Computed values

Calculations on Mg5SnO6 (C2/m) with SevenNet-0 (machine-learned potential) yield a volume per atom of 10.9 Å³ per atom.
With PBEsol, we obtain for CsYNi4As4 (C2/m) a volume per atom of 20.0 Å³ per atom.
With PBEsol, we obtain for SrAl2SnO6 (P4/mmm) a density of electronic states g(E) within roughly 0.2 eV on either side of the Fermi level of 0.234 states/eV per atom.
Calculations on Al3AsSb2 (I-4m2) with PET-OMat-S (machine-learned potential) yield a bulk modulus B0 of 54 GPa.
Calculations on Ca3SiS (Imma) with PBEsol yield a shear modulus (VRH average) of 17.30 GPa, a polycrystalline Young's modulus (Hill) of 45.59 GPa, a ν (Hill average) of 0.317, a longitudinal acoustic velocity (polycrystalline average) of 5.441 km/s and a shear sound speed (polycrystalline) of 2.814 km/s.
With PBE, we obtain for Zn2InAl3O8 (Cm) (ε_[100] = +2%, uniaxial) a maximum distance from O to its first-shell neighbors of 2.226 Å and a mean ε_trans of -0.516 %.
Calculations on W3MoS4Se4 (Pmm2) with GFN1-xTB (tight binding) (remark: doubtful: it relaxed to a cell whose proportions differ from the given one's by over 8%) yield a volume per atom of 18.0 Å³ per atom.
With PBEsol, we obtain for TaWC (P3m1) a volume per atom of 12.9 Å³ per atom.